Simulation summary

## Na₆LaSb₃ in Immm
HSE06 results
calculated energy band gap: 0.72 eV